First-principles data

tetragonal FeCu6O4 (space group P42/nmc, No. 137) by PBE+U => maximum atom-resolved spin moment 3.700 μ_B
hexagonal ordered Hf0.875Zr0.125N (space group P-6m2, No. 187), -2% biaxial strain parallel to (10-10) by MACE-MPA-0 (machine-learned potential) => atomic volume 11.4 Å³ per atom